Crystal & Case & Method & Remark & Eth (thermochemical, 0 K) [eV] \\
\hline
the gas-phase dissociative ionization e⁻ + AlMe2(dmp) → AlMe2⁺ + dmp + 2 e⁻ & dmp: 3-dimethylaminopropyl & r2SCAN-D4//ωB97X-D3(BJ) & not checked against measurements & 10.34 \\
gas-phase EI fragmentation IrFCl + e⁻ → [IrF]⁺ + Cl + 2e⁻ & - & ωB97M-V//ωB97X-D3(BJ) & not checked against measurements & 13.40 \\
gas-phase dissociative ionization e⁻ + ZnHEt → ZnEt⁺ + H + 2 e⁻ & - & PBE0-D3(BJ)//ωB97X-D3(BJ) & not checked against measurements & 10.14 \\
the gas-phase dissociative ionization e⁻ + MoCl5(SMe) → MoCl4(SMe) + Cl⁺ + 2 e⁻ & - & ωB97M-V//ωB97X-D3(BJ) & not checked against measurements; spin-contaminated & 14.09 \\
gas-phase dissociative ionization e⁻ + BBr3(PMe3) → BBr3 + PMe3⁺ + 2 e⁻ & - & B2GP-PLYP-D3(BJ)//ωB97X-D3(BJ) & not checked against measurements & 9.30 \\
gas-phase dissociative ionization e⁻ + HfEt → Hf⁺ + C2H5 + 2 e⁻ & - & B2GP-PLYP-D3(BJ)//ωB97X-D3(BJ) & not checked against measurements; an atom's spin-orbit lowering may be too small & 9.22 \\
H⁺ fragment ion production via e⁻ + InHBr2 → InBr2 + H⁺ + 2e⁻ in the gas phase & - & ωB97M-V//ωB97X-D3(BJ) & not checked against measurements & 16.27 \\
the gas-phase ion-pair formation e⁻ + MnCl(CO)3 → Mn(CO)3⁺ + Cl⁻ + e⁻ & - & B2GP-PLYP-D3(BJ)//ωB97X-D3(BJ) & not checked against measurements & 7.90 \\
gas-phase ion-pair formation e⁻ + SiH2(nPr) → SiH(nPr)⁺ + H⁻ + e⁻ & - & CCSD(T)//ωB97X-D3(BJ) & not checked against measurements & 10.09 \\
reaction PtCl(CO)(g) + e⁻ → Pt(CO)(g) + Cl⁻(g) & - & ωB97M-V//ωB97X-D3(BJ) & not checked against measurements; includes a large, rough spin-orbit shift & -0.27 \\
gas-phase dissociative electron attachment e⁻ + BMe2(OSiH3) → BMe2 + SiH3O⁻ & - & CCSD(T)//ωB97X-D3(BJ) & not checked against measurements & 3.22 \\
the gas-phase dissociative electron attachment e⁻ + CH3CF=CH2 → CH2=CF⁻ + CH3 & parent molecule: 2-fluoropropene & ωB97M-V//ωB97X-D3(BJ) & not checked against measurements & 3.01 \\
dissociative electron attachment to gas-phase TiClBr2 yielding TiBr2⁻ + Cl & - & PBE0-D3(BJ)//ωB97X-D3(BJ) & not checked against measurements; a ground state's spin is unsure & 2.92 \\
CH2SiH3⁺ (isomerized) + SiH3 + 2e⁻ channel in electron-impact ionization of gas-phase CH2(SiH3)2 & parent molecule: 1,3-disilapropane & B2GP-PLYP-D3(BJ)//ωB97X-D3(BJ) & not checked against measurements & 10.58 \\
the gas-phase dissociative electron attachment e⁻ + IrOBr2 → IrOBr⁻ + Br & - & ωB97M-V//ωB97X-D3(BJ) & not checked against measurements; includes a large, rough spin-orbit shift; a ground state's spin is unsure & -0.22 \\
H⁺ fragment ion production via e⁻ + TiH2Cl2 → TiHCl2 + H⁺ + 2e⁻ in the gas phase & - & CCSD(T)//ωB97X-D3(BJ) & not checked against measurements; some of this molecule's thresholds have a large triples correction & 15.93 \\
electron-impact fragmentation of HfCl4(CO) gas into the cation HfCl3(CO)⁺ and the atomic anion Cl⁻ & - & B2GP-PLYP-D3(BJ)//ωB97X-D3(BJ) & not checked against measurements & 8.29 \\
reaction MgClBr(g) + e⁻ → MgBr(g) + Cl⁻(g) & - & r2SCAN-D4//ωB97X-D3(BJ) & not checked against measurements & 1.09 \\
gas-phase dissociative electron attachment e⁻ + NbCl4(NHMe) → NbCl4⁻ + NHMe & - & r2SCAN-D4//ωB97X-D3(BJ) & not checked against measurements & 0.19 \\
the gas-phase dissociative ionization e⁻ + FeH2 → FeH⁺ + H + 2 e⁻ & - & CCSD(T)//ωB97X-D3(BJ) & not checked against measurements & 10.40 \\
the gas-phase dissociative electron attachment e⁻ + SnCl4(PH3) → SnCl4⁻ + PH3 & - & ωB97M-V//ωB97X-D3(BJ) & not checked against measurements & -2.38 \\
F⁺ fragment ion production via e⁻ + AuF2 → AuF + F⁺ + 2e⁻ in the gas phase & - & CCSD(T)//ωB97X-D3(BJ) & not checked against measurements; includes a large, rough spin-orbit shift & 20.18 \\
gas-phase EI fragmentation TaF3Cl + e⁻ → [TaF3]⁺ + Cl + 2e⁻ & - & CCSD(T)//ωB97X-D3(BJ) & not checked against measurements & 12.28 \\
the gas-phase dissociative electron attachment e⁻ + MeSO3H → CH3SO2⁻ + OH & parent molecule: methanesulfonic acid & r2SCAN-D4//ωB97X-D3(BJ) & not checked against measurements & 1.34 \\